Calculated properties

Compound & Space group & Functional & Remark & E$_{mix}$ (ref. Ba$_3$GeO and Ba$_3$SiO, both I4/mcm) [meV/atom] \\
\hline
Ba$_6$GeO$_2$Si & I$\bar{4}$2m, no. 121 & MACE-MPA-0 (machine-learned potential) & doubtful: the cell and its end members may not have kept one structure & -1.368 \\